formula; space group; method; remark; result
Ra2AtBrF2; P4mm; r2SCAN+rVV10; -; distance to the next valence band 0.00 eV
Ag3SiS4; Pmn21; r2SCAN; metallic, and in good metals electrons carry most of the heat; "bulk over shear modulus 5.21; longitudinal sound speed 3.92 km/s; transverse sound speed 1.53 km/s; mean sound speed 1.74 km/s; Debye temperature 186 K; minimum lattice thermal conductivity 0.50 W/(m K)"
Re2Ho; P63/mmc; r2SCAN; -; "states at the Fermi level per eV per atom of its element (Ho 5d) 0.36; states at the Fermi level per eV per atom of its element (Re 5d) 0.76"
LuF3; P-3m1; r2SCAN; -; "hole mass (in the ab plane) 3.5 m_e; hole mass (along c) 1.6 m_e"
ClF8As; C2/c; r2SCAN+rVV10; -; distance to the next valence band 0.00 eV
Pt6NiW; I4/mmm; r2SCAN; -; "field gradient Vzz (W) -10.4 ×10²¹ V/m²; field gradient's asymmetry (W) 0.00; field gradient Vzz (Ni) -5.43 ×10²¹ V/m²; field gradient's asymmetry (Ni) 0.00; quadrupole coupling size (Ni) 21.3 MHz; highest NQR line (Ni) 10.6 MHz"
Zn3CuTi4; P4/mmm; r2SCAN; -; mean interband ε2 from 800 to 2500 nm 24
CoFe3; C2/m; r2SCAN; -; states at the Fermi level 0.34 per eV per atom
Ti2Al; Cmcm; r2SCAN; -; bulk modulus 110 GPa
Zn6RhNi2; P-3m1; r2SCAN; -; "unscreened plasma energy of free electrons 5.37 eV; least unscreened plasma energy over polarisations 4.60 eV; lowest plasmon 13.46 eV; plasmonic quality −ε1/ε2 at 633 nm 0.25; sunlight absorbed by an opaque piece 36 %; daylight through a 10 nm film 27 %"
Eu(OH)Br·2H2O; P4/nmm; r2SCAN+rVV10; -; distance to the next valence band of its spin 0.00 eV
Pu2O3; Ia-3; r2SCAN; -; magnetisation 1.40 T